DFT-PBEsol predicts that Ti4PtLi (P4/mmm, no. 123) (-2.4% isotropic strain within the (110) plane) has a density of states within about 0.2 eV of the Fermi energy of 0.560 states/eV per atom, an energy relative to the unstrained structure of 8.649 meV/atom and an avg. in-plane stress (+ = tension) of -3.714 GPa.

PET-OMat-S+D3(BJ) (machine-learned potential) predicts that Hg2Te2Se3S (Cm, no. 8) (-0.75% isotropic strain within the (001) plane) has a lowest Γ-point phonon frequency excluding acoustic modes (imaginary reported as negative) of 39.66 cm^-1.

LAK predicts that Pd8Au2AlIn (P-1, no. 2) (remark: doubtful: it includes the strain energy of another functional's geometry) has an E_f of -0.3 eV/atom.

r²SCAN+rVV10 gives HfZnNi (I4mm) a mean atomic volume of 15 Å³/atom.

DFT (r2SCAN) gives Ca4Ru3IrGa2Si2 (Fmm2, no. 42) a mass per unit volume of 5.709 g/cm^3, a mean NN distance of 2.607 angstrom, a lattice parameter a of 8.609 angstrom, a cell length b of 8.611 angstrom, a c-axis lattice parameter of 13.36 angstrom and a mean Ir–neighbor distance (4 nearest neighbors) of 2.466 angstrom.

hybrid DFT (HSE06) predicts that SrAuSi3 (I4mm, no. 107) (remark: doubtful: it includes the strain energy of another functional's geometry) has an E_f of -0.3 eV/atom.

r²SCAN+SOC gives Cu3Ge (Pm-3m, no. 221) a density of states within about 0.4 eV of the Fermi energy of 0.295 states/eV per atom.

DFT-PBEsol predicts that NaLiSO4 (I-4, no. 82) has an electron effective mass of 0.61 m₀.

DFT-PBEsol predicts that Zr3C2 (P-3m1, no. 164) (-0.75% isotropic strain within the (11-20) plane) (remark: without LO-TO splitting) has a highest phonon wavenumber at q = 0 (without LO–TO splitting) of 580 cm^-1.

WC gives Sc2AlN3 (C2/m, no. 12) (remark: doubtful: it includes the strain energy of another functional's geometry) an E_f of -2.0 eV/atom.

hybrid DFT (HSE06) predicts that CdTe (+1% isotropic strain within the (111) plane) has a calculated minimum direct energy gap of 1.427 eV. Measurements on unstrained CdTe (F-43m) find a band gap of 1.56 eV (0 K).

DFT-PBEsol gives TiSiO4 (Cmmm) a mean atomic volume of 9 Å³/atom.

optB88-vdW gives Mo2IrRh (P4/mmm, no. 123) a density of states within about 0.2 eV of the Fermi energy of 0.566 states/eV per atom and a Fermi-surface average of vF of 6.581 10⁵ m/s.

PET-OMat-S (machine-learned potential) predicts that TaIrGa5 (P4/mmm, no. 123) has an isotropic shear modulus μ (Hill approximation) of 35.69 GPa, a VRH Young's modulus of 97.77 GPa, an elastic stiffness constant C11 of 176.2 GPa, an elastic stiffness constant C12 of 93.95 GPa, an elastic stiffness constant C13 of 96.62 GPa and an elastic stiffness constant C33 of 202.6 GPa.

PBEsol+D3(BJ) predicts that ordered Sr0.5Ca0.5O (R-3m, no. 166) has a harmonic mean of the directional hole effective masses of 0.809 m₀.

LAK gives Nb3AlC (Pm-3m) a mean atomic volume of 16 Å³/atom.

DFT-PBEsol predicts that Pd8SiGe3 (I4mm) has a mean atomic volume of 15 Å³/atom.

HSEsol+SOC gives Y2Ni2Te (P-6m2, no. 187) a lowest Γ-point phonon frequency excluding acoustic modes (imaginary reported as negative) of 46.42 cm^-1.

hybrid DFT (HSE06) gives Mg3In2O6 (R3m) an E_f of -2.2 eV/atom.

r²SCAN+rVV10 gives IrRhAl2 (Fm-3m, no. 225) a density of states within about 0.2 eV of the Fermi energy of 0.301 states/eV per atom and a Fermi-surface average of vF of 4.671 10⁵ m/s.

TPSSh gives CuAu-type CuInS2 (+2% isotropic strain within the (100) plane) a calculated minimum direct energy gap of 0.665 eV, an energy relative to the unstrained structure of 5.377 meV/atom and an avg. in-plane stress (+ = tension) of 2.369 GPa. Measurements on unstrained CuInS2 (chalcopyrite, I-42d) find a band gap of 1.55 eV.

MACE-MPA-0 (machine-learned potential) gives RhPt5 (Cmmm) (-1.5% biaxial strain in the (010) plane) an energy relative to the unstrained structure of 5.186 meV/atom and an avg. in-plane stress (+ = tension) of -3.774 GPa.

DFT-PBEsol predicts that GaAl3As3Sb (P3m1, no. 156) has a bulk modulus of 65 GPa.

AM05 gives SrAl2Te4 (P4/nbm, no. 125) an E_f of -0.8 eV/atom.